When one CO2 molecule in SiBCN glass (H atomic fraction 8%, model stoichiometry Si28B24N54C8H10) (bottleneck geometry for a single cell: centre to nearest atom of the empty glass 2.43 Å, shortest guest–glass separation O···H 1.92 Å) is calculated with transition-state theory on r2SCAN+rVV10 (remark: not checked against measurements; the glass is a bond-switching model; may hold only below about 10^3 Pa; for the intact gas, which may also react with the glass; the gas reacts beyond the saddle; uncertain by an order of magnitude or more; a real film may be far more permeable), the log_10 of the 25 °C dilute-gas permeability through that cell, expressed in mol s⁻¹ m⁻¹ Pa⁻¹ is -24.5.
When the gas-phase reaction Hf(MeCp)2(CH3)2 + cyclo[OSiH2OSiH2] → Hf(OSiH2OSiH2CH3)(MeCp)2(CH3) (second reactant: a molecular model of a siloxane ring of two Si; surface modeled: silica) is calculated with PW6B95-D3(BJ)//ωB97X-D3(BJ) (remark: not checked against measurements), the reaction enthalpy ΔHr (298 K) is -222.2 kJ mol⁻¹.
We ran rev-vdW-DF2 on solid BBr3 (molecular crystal, space group P63/m, 2 formula units per primitive cell) (remark: this method missed its lab check on differences between like compounds; melting and decomposition are ignored; the crystal's vibrations may need more k-points; this functional's sublimation energies depend on the pseudopotentials) and found that its log10 VP (Pa, -100 °C) is -1.5, its log10 VP (Pa, -50 °C) is 1.8, its log10 VP (Pa, 0 °C) is 3.8, its log10 VP (Pa, 25 °C) is 4.6 and its sublimation point at 1 Torr is 230 K.
When the gas-phase dissociation GaMe2(StBu)⁻ → GaMe2 + StBu⁻ is calculated with ωB97M-V//ωB97X-D3(BJ) (remark: not checked against measurements), the dissociation energy at 0 K is 1.73 eV.
When an In atom (bonded to 6 O at 2.08 to 2.31 Å) in In-Ga-Zn oxide (amorphous, 3:1:1 metal atomic ratio) (sample 4, generated by quenching, no defect introduced) is calculated with HSE06 on r2SCAN geometries (remark: such values missed their lab check, which had only other elements; a learned potential made the glass), the QCC C_Q for In-115 is 210 MHz.
When gaseous FeF2 (name: iron difluoride) is calculated with binary-encounter-Bethe (BEB) theory on Hartree-Fock orbitals with an ωB97M-V threshold (remark: not checked against measurements; Hartree-Fock's electronic state may differ from DFT's), the peak electron-impact total ionization cross section (TICS) is 4.94 Å² and the peak position of the electron-impact ionization cross section is 125 eV.
When the reaction O-SnMe(NMe2)2* + H2O → O-SnMe(NMe2)(OH)* + HNMe2 (co-reactant's ligand exchange; following O-H* + SnMe(NMe2)3 → O-SnMe(NMe2)2* + HNMe2; the grafted Sn is bonded to two O of the surface) on amorphous InGaZnO4 with 6.9 OH per nm² (1.16 nm² cell) is calculated with transition-state theory on RPBE//r2SCAN+rVV10 (remark: r2SCAN+rVV10 missed its lab check on barriers; a higher saddle may lie on the way; one patch of a glass that a learned potential made), the log10 of the surface reaction rate constant in s⁻¹, starting from the adsorbed state, at 400 °C is 9.4.
When the reaction Ru(Me-amd)(CO)2* → Ru(Me-amd)(CO)* + CO* on Ru/Si-terminated CsCl-type RuSi(110) (Me-amd: N,N'-dimethylacetamidinate) is calculated with r2SCAN+rVV10//rev-vdW-DF2 (remark: the same calculation in rev-vdW-DF2 missed its lab check), the activation energy (Ea) relative to the adsorbed reactant state is 0.93 eV.
We ran PBEsol + transition-state theory with r2SCAN vibrations on substitutional Zr on the Al sublattice paired with a single Al vacancy in AlZr [Cmcm] (remark: the same calculation in r2SCAN missed its lab check on diffusion in compounds) and found that its log10 Dd ∥ a (defect diffusivity in cm²/s, T = 300 °C) is -16.5.
We ran r2SCAN on an O atom (bonded to 3 In and 1 Ga at 2.02 to 2.20 Å) in In-Ga-Zn oxide (amorphous, 2:2:1 metal atomic ratio) (sample 5, generated by quenching, no defect introduced) (remark: such values missed their lab check; a learned potential made the glass) and found that its ¹⁷O C_Q is -2.50 MHz and its EFG tensor asymmetry is 0.75.
We ran r2SCAN+rVV10 on rev-vdW-DF2 geometries on an ordered monolayer of the carboxylic acid C19H38O2 (R-COOH → RCOO* + H*, R = octadecyl, H* on a surface anion) on bare α-Al2O3(0001) (3.41 molecules per nm², 2 per cell) (remark: this kind of calculation missed its lab check; such changes were mostly too negative) and found that its coating-induced vacuum level shift without band bending is -0.73 eV.
When MoOCl4 adsorbed on a full inhibitor layer of trimethoxy(propyl)silane (bound by Si(nPr)(OMe)3 → SiC5H13O2* + CH2O* + ½ H2; 2.0 per nm²) on clean Mo(110) surface (supercell area of 1.54 nm²) is calculated with optB88-vdW//r2SCAN+rVV10 (remark: not checked against measurements), the molecular ΔE_ads (negative for binding) is -3.38 eV.